DFT results

Crystal  Space group  Method  Remark  Highest Γ-point phonon frequency [cm^-1]
YSc3S8  P1  DFT-PBEsol  without LO-TO splitting  509